According to r2SCAN+rVV10, a (1 0 0)-oriented surface of SbPO4 in P2_1/m has an E_surf of 0.29 J/m².
According to DFT-r2SCAN, Cs2Na10Pt13Cu10 in C2/m has a crystal density of 9.14 g/cm³, an E_compound − E_competing phases of 51 meV/atom, a crystal binding energy relative to isolated atoms of 3.79 eV atom⁻¹ and a DOS(EF) of 0.37 per eV per atom.
According to DFT-r2SCAN, a (2 1 0)-oriented surface of ScIr2Al in Fm-3m has an E_surf of 2.47 J/m².
At the DFT-r2SCAN level, YRhMoO6 in P-31c shows a formation enthalpy of -2.26 eV atom⁻¹.
Experiment gives Nb5Ge3 (W5Si3 type, I4/mcm) a density of 8.55 g/cm³ (X-ray density). At the DFT-r2SCAN level, Nb5Ge3 in P4mm shows a crystal density of 8.29 g/cm³, an E_compound − E_competing phases of 272 meV/atom, a crystal binding energy relative to isolated atoms of 5.76 eV atom⁻¹ and a DOS(EF) of 0.52 per eV per atom.
At the DFT-PBEsol level, ScGe2 in Cmcm shows a magnetization M of 0.00 μB per atom.
At the r2SCAN+rVV10 level, CsHf25C20Sb10 in C2/m shows a bulk modulus B0 of 64 GPa.
At the RPBE level, the (111) surface of L12 ScAl3 in Pm-3m shows an E_ads(O) from RPBE of -1.76 eV.
At the DFT-r2SCAN level, a (1 1 3)-oriented surface of Ir3Pt19Cu2Si12 in P-42m shows a molecular CH4 adsorption energy (DFT, r2SCAN) of -0.13 eV.
According to DFT-r2SCAN, interstitial H in Zn7In2Te9 in P3m1 has an E_bind (single H interstitial) of -0.57 eV, a volume change on inserting one H atom of 1.4 Å^3 and a change in the cell's net magnetic moment due to a single hydrogen interstitial of 0.00 Bohr magnetons.
At the DFT-r2SCAN level, a neutral Va(C) center in TaNbC2 in R-3m (μ_C at the C-rich limit) shows a defect formation enthalpy ΔHf of 0.35 eV.
According to DFT-r2SCAN, ScHf3Al8 in R3m has a modulus of rigidity (G) of 101 GPa and a Young modulus of 237 GPa.
At the DFT-r2SCAN level, a (1 0 0)-oriented surface of RaLa2O4 in Pnma shows an E_surf of 0.74 J/m².
According to the study of a defect (r2SCAN, against HSE06's band edges), interstitial Cu in BaSi2O5 in Pnma has a ΔHf of the defect at EF = E_VBM + Eg/2 in its most favorable growth limit of 1.85 eV and a mid-gap formation enthalpy ΔHf of the Cu interstitial (Δμ_Cu = 0 relative to the element) of 1.85 eV.
Measurements on AgGaTe2 (chalcopyrite, I-42d) find a band gap of 1.32 eV (300 K). At the DFT-HSE06 level, AgGaTe2 in P-4m2 shows a calculated Eg of 0.55 eV.
At the DFT-r2SCAN level, a (1 1 -1)-oriented surface of AgCu2VO4 in C2/c shows an E_surf of 0.36 J/m².